First-principles data

According to PBEsol, Sn3Ge4Si2C in Cm (remark: doubtful: it includes the strain energy of another functional's geometry) has an energy of mixing from Sn3Ge4Si3 and Sn3Ge4C3 in the Cm structure of 15.13 meV/atom.